First-principles data

Crystal; System; Method; Shortest interfacial Rh–Si bond, adsorbate Rh to surface Si [Å]; Nearest-neighbour distance from adsorbate Rh to surface Rh [Å]
atomic Rh adsorbed on Si-terminated MnP-type RhSi(011) (axes b < a < c) precovered with 15.2 Si per nm²; surface cell area 1.58 nm²; rev-vdW-DF2; 2.31; 3.03